Computed values

According to r2SCAN+D3(BJ)-ATM, the (110) surface of InMg<sub>2</sub>Y<sub>3</sub> [P4/mmm, #123] (film thickness 5.3 Å) has a surface energy γ of 1.2 J/m^2.

At the DFT-HSE06 level, the (110) surface of Al<sub>4</sub>Ni<sub>5</sub>Zr [P4/mmm, #123] (film thickness 6.1 Å) (remark: doubtful: it includes the strain energy of another functional's geometry) shows a surface energy γ of 1.6 J/m^2.

According to DFT-HSE06, the (100) surface of Ba<sub>2</sub>Bi<sub>2</sub>Mg [Cmc2<sub>1</sub>, #36] (film thickness 5.0 Å) has a surface energy γ of 0.5 J/m^2.

According to DFT-HSE06, the (001) surface of AgSnTe<sub>3</sub>Y [P2<sub>1</sub>/m, #11] (film thickness 9.4 Å) has a surface energy γ of 0.3 J/m^2.

At the DFT-HSE06 level, the (11-20) surface of AsCsZn [P-6m2, #187] (film thickness 10.6 Å) shows a surface energy γ of 0.3 J/m^2.

According to DFT-PBEsol, the (100) surface of AsCuPd<sub>6</sub> [I4/mmm, #139] (film thickness 8.1 Å) has a surface energy γ of 1.6 J/m^2.

At the PET-OMAD-S (machine-learned potential) level, the (100) surface of Ag<sub>2</sub>BaGaGe [P4/nmm, #129] (film thickness 9.1 Å) shows a surface energy γ of 0.7 J/m^2.

According to HSEsol, the (110) surface of Zr3ZnN [Cmcm] (9.5 Å film) (remark: doubtful: it includes the strain energy of another functional's geometry) has a surface energy γ of 2.3 J/m^2.

In the lab, Se (P3121) shows a mean surface energy of 0.291 J/m² (sessile drop). At the DFT-r2SCAN level, the (100) surface of Se [Cmcm, #63] (film thickness 12.4 Å) (remark: doubtful: it includes the strain energy of another functional's geometry) shows a surface energy γ of 0.1 J/m^2.

At the DFT-PBEsol level, the (110) surface of C<sub>2</sub>HfNTi<sub>2</sub> [I4mm, #107] (film thickness 6.6 Å) shows a surface energy γ of 1.6 J/m^2.

At the DFT-r2SCAN level, the (010) surface of AuInSr [Pnma, #62] (film thickness 7.1 Å) shows a surface energy γ of 0.8 J/m^2.

According to DFT-HSE06, the (001) surface of CuPtSb [Cmce, #64] (film thickness 12.9 Å) (remark: doubtful: it includes the strain energy of another functional's geometry) has a surface energy γ of 1.2 J/m^2.

According to DFT-HSE06, the (10-11) surface of Ir3Cu2 [R-3m] (4.6 Å film) (remark: doubtful: it includes the strain energy of another functional's geometry) has a surface energy γ of 2.6 J/m^2.

According to WC, the (001) surface of Co<sub>2</sub>Mo [Cmcm, #63] (film thickness 10.2 Å) (remark: doubtful: it includes the strain energy of another functional's geometry) has a surface energy γ of 3.1 J/m^2.

According to DFT-PBEsol, the (10-10) surface of NbV<sub>5</sub> [P-3m1, #164] (film thickness 14.8 Å) has a surface energy γ of 2.8 J/m^2.

At the DFT-PBEsol level, the (010) surface of MnP<sub>2</sub>Rb<sub>2</sub>S<sub>6</sub> [P2<sub>1</sub>/c, #14] (film thickness 12.2 Å) shows a surface energy γ of 0.1 J/m^2.

At the DFT-PBEsol level, the (100) surface of Cu<sub>3</sub>Pt [I4/mmm, #139] (film thickness 7.4 Å) shows a surface energy γ of 2.0 J/m^2.

At the DFT-PBEsol level, the (11-20) surface of Sc4Pt2AgZn [R-3m] (9.3 Å film) shows a surface energy γ of 1.3 J/m^2.

At the PET-OMat-S (machine-learned potential) level, the (010) surface of double perovskite Ca<sub>2</sub>FeO<sub>6</sub>Os (film thickness 5.5 Å) shows a surface energy γ of 1.1 J/m^2.

According to DFT-PBEsol, the (010) surface of C<sub>2</sub>Mo<sub>3</sub>N<sub>2</sub>Zr [C2/m, #12] (film thickness 4.4 Å) has a surface energy γ of 2.9 J/m^2.

At the r2SCAN+rVV10 level, the (100) surface of BaCaSi [Pnma, #62] (film thickness 4.2 Å) shows a surface energy γ of 0.6 J/m^2.

At the DFT-PBEsol level, the (110) surface of CoNi4Cu5 [C2/m] (10.1 Å film) shows a surface energy γ of 2.4 J/m^2.

At the DFT-HSE06 level, the (10-11) surface of Co<sub>6</sub>Ge<sub>6</sub>Sc [P6/mmm, #191] (film thickness 11.3 Å) (remark: doubtful: it includes the strain energy of another functional's geometry) shows a surface energy γ of 1.9 J/m^2.

At the DFT-r2SCAN level, the (11-20) surface of Co<sub>4</sub>Rh<sub>3</sub> [R-3m, #166] (film thickness 6.5 Å) shows a surface energy γ of 2.3 J/m^2.